First-principles data

r²SCAN predicts that LiScZrO4 (Pmn2_1) has a net magnetization of 0.00 μB per atom.